ZrCuP$_2$ (space group P4/nmm)
functional: r2SCAN+D3(BJ)-ATM
near-Fermi-level density of states (DOS, window half-width ≈ 0.2 eV): 0.309 states/eV per atom

MnMgSe$_2$ (space group P-4m2), biaxially strained by +2% in the (001) plane, cell otherwise fixed
functional: evGW@r2SCAN
computed band gap: 3.1 eV

Na$_3$PTe$_4$ (space group Pmn2$_1$)
functional: PET-OMat-S (machine-learned potential)
bulk modulus B$_0$: 17 GPa

InBiSb$_2$Te$_6$ (space group C2), Imm2-ordered, unlike-pair fraction 42%
functional: HSE06
computed band gap: 0.0 eV